| Crystal | System | Method | Remark | Formed C-Ga bond length in the final state (FS) [Å] | Formed Ga-As bond length in the final state (FS) [Å] |
|---|---|---|---|---|---|
| β2 phase of the otherwise clean GaAs(001)-(2×4) surface | reaction Ga(CH3)2* → GaCH3* + CH3* (decomposition of an adsorbed fragment; the group's CH3 moves to a surface Ga atom that is two bonds from its site, and its Ga atom bonds to a surface As atom that is bonded to its site) at a threefold atom at the trench's edge and the dimer atom that it bears (Ga-CH3 and As-Ga(CH3)2), periodic surface cell, 2.55 nm² | r2SCAN+rVV10 | the surface rearranged as it relaxed | 1.96 | 2.38 |